| compound | symmetry | method | remark | result |
|---|---|---|---|---|
| monoclinic AuAg2 | Cm | DFT-r2SCAN | metallic, and in good metals electrons carry most of the heat | K/μ 4.04; longitudinal speed of sound 3.45 km s⁻¹; shear wave velocity 1.49 km s⁻¹; Debye sound velocity vD 1.68 km s⁻¹; ΘD 193 K; minimum lattice thermal conductivity κ_min 0.53 W/mK |
| hexagonal Pt3Zr | P6_3/mmc | DFT-r2SCAN | - | zirconium electric field gradient (Vzz) -3.16 ×10²¹ V/m²; η of the EFG at Zr 0.00; magnitude of e²qQ/h at the Zr site 13.5 MHz; highest Zr NQR frequency 4.04 MHz |
| rhombohedral TiNp3Tl3S8 | R-3m | r²SCAN+rVV10 | - | Ti–S nearest-neighbor distance 2.51 angstrom; Np–S nearest-neighbor distance 2.75 angstrom; Tl–S nearest-neighbor distance 3.17 angstrom |
| monoclinic Sn2Au2Ba3 | C2/m | DFT-r2SCAN | - | density of states at the Fermi energy 0.56 per eV per atom |